Simulation summary

crystal, space group, case, method, remark, result
aqueous oxidation of the Si-Si bond of SiH(OH)-SiH2 in the ring SiH(OH)(SiH2)5 (a cluster model of amorphous silicon) by peracetic acid, -, "3 further explicit waters, etchant at 1 mol/L, multistep oxidation", LC-ωPBE-D3(BJ)/SMD//B3LYP-D4, this method missed its lab check, "Gibbs energy of the reactant complex relative to the separated reactants (25 °C) 16.1 kJ/mol; Gibbs energy of the intermediate relative to the separated reactants (adduct, 25 °C) 66.5 kJ/mol; Gibbs energy of the second transition state relative to the separated reactants (Si-O forms, Si-Si breaks and O-O breaks, 25 °C) 94.0 kJ/mol; Gibbs energy of the product complex relative to the separated reactants (25 °C) -495.6 kJ/mol"
BCl3 adsorption on Si(100)-2×1 with a single Br on each atom of every dimer, -, "coverage 0.85 per nm², intact", r²SCAN+rVV10, -, deformation energy of the surface 0.00 eV; deformation energy of the adsorbate 0.00 eV; interaction energy of the deformed adsorbate and surface -0.28 eV; nonlocal dispersion term of the adsorption energy -0.19 eV; zero-point energy change on adsorption 0.01 eV; highest harmonic wavenumber of the adsorbate 950 cm-1
"bare TiN(111), ending in Ti", -, "etch step CHF3(g) → CHF2 (on 3 Ti) + F (on 3 Ti) (CHF3 breaking its C-F bond), 0.93 nm² cell", r²SCAN+rVV10, not checked against measurements; its electronic state is in doubt; r2SCAN+rVV10's magnetism here may be an artefact, reverse barrier 3.93 eV
Sc2O3 with an amorphous structure, -, "one Ar atom, at one cell's lowest site, centred 1.22 Å from the nearest atom of the undisturbed glass, closest contact Ar to O 2.65 Å", rev-vdW-DF2 on r²SCAN+rVV10 geometries, not checked against measurements; a learned potential made the glass; bonds of the glass change, "solution energy (from the free gas, negative if bound) 2.13 eV"
tetragonal IrO2 (iridium dioxide), "P42/mnm, #136", "Mo solute, rich limits set by the pure elements or spontaneous vacancies, ignoring other compounds", optB86b-vdW on r²SCAN geometries, the same calculation in r2SCAN missed its lab check; this route is in doubt, "equilibrium activation energy of diffusion by Ir vacancies, from its most stable site (Ir-rich) 6.76 eV; equilibrium activation energy of diffusion by Ir vacancies, from its most stable site (O-rich) 3.92 eV"
baddeleyite-type hafnia, -, "Ca_Hf-V_O complex, on the O site with 3 Hf neighbours at a mean 2.08 Å, net spin 0 μB at charge +2 and 1 μB at charge +1, in a metastable form at charge +2", HISS + one-dimensional multiphonon theory with HSE06 coupling, "may be a broken-symmetry spin state; one charge is never the lowest (negative U); the host also self-traps holes; from an extrapolated curve; such values missed their lab check badly, and real capture can be far faster", direct multiphonon capture cross-section at 300 K (hole capture at charge +1) 1.8e-17 cm²
isolated Zn adatom at the B-type step (triangular microfacet) on Cu(111), -, -, transition-state theory on r²SCAN+rVV10, "this method missed its lab check on barriers; only a scale, as the barrier is under 3 kT", rate per path of hopping on the terrace (25 °C) 2.3e+11 s⁻¹; rate per path of hopping on the terrace (100 °C) 3.4e+11 s⁻¹; rate per path of hopping on the terrace (250 °C) 5.3e+11 s⁻¹; rate per path of hopping on the terrace (400 °C) 6.7e+11 s⁻¹
heavily doped InP (F-43m) with 3.12% substitution of In by Ca ([Ca] = 6.1×10²⁰ cm⁻³), -, "periodic array of neutral dopants, at the undoped r2SCAN+rVV10 lattice, no spin-orbit coupling", DFT (r2SCAN), the same calculation in HSE06 missed its lab check, calculated change in the band gap on doping (between the host-like band edges) 0.059 eV
[NbO(C2H3O2)(OH)2(H2O)2](aq), -, "distorted octahedral, singlet, ligand bound by 1 carboxyl O; ligand, in any protonation state: acetate", ωB97M-V/SMD//B3LYP-D4 with no outer waters, -, intrinsic atomic orbital charge on Nb 1.81 e; intrinsic atomic orbital charge on the acetate ligand -0.53 e; mean intrinsic atomic orbital charge per water ligand 0.11 e; intrinsic atomic orbital charge on the oxo ligand -0.68 e; mean intrinsic atomic orbital charge per hydroxide ligand -0.41 e; intrinsic atomic orbital charge on the most positive H 0.433 e
clean GaAs(110) surface, -, "etch step COF2(g) → COF (on 1 As) + F (on 1 Ga) (COF2 breaking its C-F bond), 1.35 nm² cell", r²SCAN+rVV10, the saddle covers only a later part of the step, "change in the cell's outward dipole (at the transition state, from the surface before the step) -0.17 e Å"
tetragonal SrTiO3, I4/mcm, "Au on Ti's site, charge -2, spin 1/2, about C1 symmetry, nucleus: Ti with 6 O at 1.84 to 2.09 Å, 3.92 Å from the atom with the most spin", hybrid DFT (HSE06), not checked against measurements; this charge is never the stable one; some of the distortion may be the host's own, quadrupole coupling eQVzz/h of ⁴⁷Ti -27.9 MHz; field-gradient asymmetry η 0.44
"Si(CH3)3–OH + H3O⁺(aq) (Si–O acid hydrolysis, low-k OSG cluster model)", -, "3 further explicit waters, etchant at 1 mol/L, direct path with no adduct", ωB97M-V/C-PCM//B3LYP-D4, "this method missed its lab check; the change with temperature is unreliable; a lower path may exist; probably too high, as the hydronium must stay beside the bond", "log10 of the Eyring rate per bond in s⁻¹ (80 °C, 1 mol/L of etchant) 1.6; log10 of the Eyring rate per bond in s⁻¹ (160 °C, 1 mol/L of etchant) 2.4"
diamond-cubic Ge, Fd-3m, "Au on Ge's site, at the measured lattice, charge -2, spin 1/2, about Cs symmetry, nucleus: Ge with 3 Ge at 2.41 to 2.46 Å and 1 Au at 2.42 Å, 3.89 Å from the atom with the most spin, mean of 2 alike", DD-PBE0 on HSE06 geometries, sensitive to the k-mesh, net spin on the atom (in its Voronoi cell) 0.046 electrons
reactant complex of the gas-phase abstraction Cu(dmap)2 + CH3 → Cu(CH3N(CH3)CHCH(CH3)O)(dmap) + CH4, -, singlet; dmap: 1-dimethylamino-2-propoxide, ωB97X-D3(BJ), -, C-H distance (bond that the reaction breaks) 1.10 Å; C-H Mayer bond order (bond that the reaction breaks) 0.90; C-H distance (bond that the reaction forms) 2.59 Å; C-H Mayer bond order (bond that the reaction forms) 0.00
HfZrO4 (HZO), "Pc, #7", "La_Hf-V_O complex, an ordered alloy, in its lowest form at each charge", DFT (r2SCAN), not checked against measurements, "relaxation volume (charge +1, Fermi level at the valence band top) 9.0 Å³; relaxation volume (charge +1, Fermi level at the conduction band bottom) 11.1 Å³; slope of the formation energy with tensile biaxial strain in the (001) plane (charge +1, Fermi level at the valence band top) -128 meV/%; slope of the formation energy with tensile strain under uniaxial stress along [100] (charge +1, Fermi level at the valence band top) -84 meV/%"
SiCl3* → SiCl2* + Cl* on Rh(100), -, -, harmonic transition-state theory on rev-vdW-DF2, this method missed its lab check on barriers, "log10 of the forward rate constant in s⁻¹ (200 °C) 11.9; log10 of the forward rate constant in s⁻¹ (300 °C) 12.0; log10 of the forward rate constant in s⁻¹ (400 °C) 12.0; log10 of the backward rate constant in s⁻¹ (300 °C, per site at unit coverages) 3.7"
amorphous indium gallium zinc oxide with an atomic ratio of In:Ga:Zn = 3:2:1, -, "O atom (bonded to 2 In and 2 Ga at 1.91 to 2.41 Å), defect-free, quenched sample 8", DFT (r2SCAN), such values missed their lab check; a learned potential made the glass, quadrupole coupling C_Q of ¹⁷O 3.07 MHz; field-gradient asymmetry η 0.46
originally bare m-WO3(001) slab with 3.7 S atoms/nm² substituted on O sites, -, "reaction O(surface) + H2S(g) → S(surface) + H2O(g), 1.08 nm² cell", rev-vdW-DF2//r²SCAN+rVV10, not checked against measurements, mean reaction energy (from zero up to this coverage) 0.09 eV; mean reaction energy (from 2.8 per nm² up to this coverage) 0.09 eV
a-In-Ga-O (cation ratio In:Ga = 2:1), -, "O atom (bonded to 1 In and 2 Ga; 3.43 Å from the defect) at an O vacancy holding one H (charge +1; as H on metal; the missing O was bonded to 1 In and 2 Ga; nearest metals In at 1.6 Å, Ga at 1.9 Å, Ga at 3.2 Å, In at 3.2 Å and Ga at 3.3 Å)", LAK on r²SCAN geometries, such values missed their lab check; a learned potential made the glass; includes a lasting rearrangement of the glass, quadrupole coupling C_Q of ¹⁷O 4.64 MHz
bare Co(0001), -, "W atom (in C4O4W; bonded to 4 C, and to 3 Co of the surface) of the adsorbed product of the step W(CO)5* → W(CO)4* + CO* (earlier: W(CO)6 dissociates at its bond to CO), coverage 1.19 per nm²", r²SCAN on r²SCAN+rVV10 geometries, the product may have lower forms, "Bader charge of W (ground state) 1.28 e; Bader charge of W (with the core hole, counting its charge) 0.86 e; adsorbate's gain of Bader electrons with the core hole (which overstates the charge transfer) 1.11"
"hydroxylated monoclinic ZrO2(001), with 7.5 bridging OH per nm²", -, "reaction O-H* + WF6 → O-WF5* + HF (first ligand exchange), 1.07 nm² cell", rev-vdW-DF2//r²SCAN+rVV10, r2SCAN+rVV10 missed its lab check on barriers, "activation barrier (from the adsorbed state) 0.87 eV; transition-state energy (relative to the separated reactants) -0.27 eV; reverse barrier (from the adsorbed products) 1.40 eV; overall barrier (largest rise from any state to a later one, desorption included) 0.87 eV"
the gas-phase dissociative electron attachment e⁻ + Ru(CO)4(py) → Ru(CO)3(py)⁻ + CO, -, py: pyridine, ωB97M-V//ωB97X-D3(BJ), not checked against measurements, thermochemical threshold energy at 0 K 0.25 eV
alpha-cristobalite SiO2 (101) surface carrying 4.9 × 10¹⁴ single silanols/cm², -, "band of the bend of OH bonded to Si (mixed with the Si-O stretch of OH bonded to Si; motion of the slab's own bonds; 3 modes per cell) at the reacting site after the step O-H* + HfBr4 → O-HfBr3* + HBr, 1.6 nm² cell", r²SCAN+rVV10, "such values missed their lab check in r2SCAN+rVV10; the product may have lower forms; less sure, as it couples to atoms that were held", harmonic wavenumber of the band's lowest mode 863 cm-1; harmonic wavenumber of the band's highest mode 896 cm-1; harmonic wavenumber (as seen by a field normal to the surface) 886 cm-1; harmonic wavenumber (as seen by a field parallel to the surface) 873 cm-1
one Y atom on free-standing graphene with a six-atom hole (one ring) whose 6 rim atoms each carry one F, -, where it lands, r²SCAN+rVV10, this method missed its lab check, distance from the sheet's mid-plane 2.12 Å